{"compound": "wurtzite AlN", "system": "defect pair of Zn incorporated on the Al sublattice and a H interstitial, charge +1, spin 1/2, about Cs symmetry, nucleus: N with 4 Al at 1.89 to 1.91 Å, 2.98 Å from the atom with the most spin, mean of 2 alike", "method": "HSE", "principal ¹⁴N hyperfine value (smallest in size) [MHz]": -1.02, "principal ¹⁴N hyperfine value (middle in size) [MHz]": -1.03, "principal ¹⁴N hyperfine value (largest in size) [MHz]": 7.07, "core-polarization part of the isotropic ¹⁴N hyperfine coupling [MHz]": -2.63}
{"compound": "BN", "space_group": "F-43m", "system": "C on N's site next to a vacancy of B, charge -1, spin 1/2, about Cs symmetry, nucleus: N with 3 B at 1.50 to 1.52 Å, with the most spin, mean of 2 alike", "method": "HSE", "principal ¹⁴N hyperfine value (smallest in size) [MHz]": 22.6, "principal ¹⁴N hyperfine value (middle in size) [MHz]": 23.0, "principal ¹⁴N hyperfine value (largest in size) [MHz]": 94.0, "core-polarization part of the isotropic ¹⁴N hyperfine coupling [MHz]": -23.4}